| crystal | space group | functional | crystal density [g/cc] | signed distance to the hull of all other phases (positive above) [meV/atom] | cohesive energy [eV/atom] |
|---|---|---|---|---|---|
| Pb16PtZr12Ti3O48 | P1 | r2SCAN | 8.09 | 36 | 5.93 |